compound & space group & system & lab value & functional & remark & result \\
\hline
orthorhombic GeS & Pnma & sheet, 1 layer & - & rev-vdW-DF2 & - & energy of cleavage 0.50 J/m² \\
Si5CSn4 & P1 & - & - & PBE & - & unit-cell edge length a 3.970 Å; lattice constant b 5.677 Å; lattice parameter c 10.77 Å; ρ$_{calc}$ 4.516 g/cm^3; mean NN distance 2.307 Å; mean C–neighbor distance (4 nearest neighbors) 2.121 Å \\
D019 Ti$_{3}$Sn & - & (0001) face, 9.4 Å thin film & - & RPBE & - & E$_{vac}$ − E$_{F}$ 3.80 eV \\
rocksalt ZrN & Fm$\bar{3}$m, cubic & neutral hydrogen interstitial defect ($\mathrm{H_{i}}$), supercell size: 32 atoms & - & PBEsol & - & electronic DOS in a window of about ±0.4 eV centered on the Fermi energy 0.302 states/eV per atom \\
HfC & - & (001) slab, ~12 Å thick, outermost Hf replaced by Nb & - & PBE & - & theoretical electronic band gap 0.00 eV \\
Cd$_{4}$SeS$_{2}$Te & Pmm2, orthorhombic & - & - & PBEsol & - & ρ$_{calc}$ 5.424 g/cm^3; mean NN distance 2.582 Å; unit-cell edge length a 4.280 Å; lattice constant b 8.558 Å; lattice parameter c 6.021 Å; mean Se–neighbor distance (4 nearest neighbors) 2.622 Å \\
CdCl2 & R-3m & sheet, 2 layers & - & r2SCAN & - & electron affinity (EA) 3.90 eV \\
CdGa$_{4}$As$_{4}$Se & R3m, rhombohedral & (11$\bar{2}$0) face, 6.2 Å thin film & - & PBE & - & electron affinity (EA) 4.52 eV \\
ordered PtGe$_{0.5}$Si$_{0.5}$ & Pmc2$_{1}$, orthorhombic & (010) face, 6.1 Å thin film & - & PET-OMat-S (machine-learned potential) & - & E$_{surf}$ 1.45 J/m² \\
4H-Ag & P63/mmc & (0001) surface, 11.8 Å film & Ag (Fm-3m): mean surface energy = 1.14 J/m² (crystal-vapour) & MS2 & doubtful: it includes the strain energy of another functional's geometry & E$_{surf}$ 1.02 J/m² \\
beta-quartz GeO$_{2}$ & P6$_{2}$22, hexagonal & - & GeO2 (rutile, P42/mnm): band gap = 4.68 eV & HSE06 & - & theoretical electronic band gap 5.15 eV \\
ordered Ge$_{0.5}$Si$_{0.5}$O$_{2}$ & P2$_{1}$/c, monoclinic & (001) face, 9.4 Å thin film & - & PBEsol & - & theoretical electronic band gap 2.59 eV \\
Hf2GeSiO8 & I-4 & - & - & PBE & - & unit-cell edge length a 4.819 Å; lattice parameter c 10.56 Å; ρ$_{calc}$ 7.932 g/cm^3; mean NN distance 1.798 Å; mean Hf–neighbor distance (8 nearest neighbors) 2.204 Å \\
Sr$_{2}$HfTiO$_{6}$ & I4/m, tetragonal & (100) face, 11.2 Å thin film & - & PBEsol & - & electron affinity (EA) 3.22 eV \\
CsHClF & Ima2, orthorhombic & sulfur on the chlorine site ($\mathrm{S_{Cl}}$), 1 of 8 replaced & - & SevenNet-l3i5 (machine-learned potential) & doubtful: it relaxed to a cell whose proportions differ from the given one's by over 8% & ΔE$_{sub}$ 2.28 eV \\
HgZnTe2 & R3m & (11-20) surface, 8.9 Å film & - & HSEsol & - & electron affinity (EA) 3.81 eV \\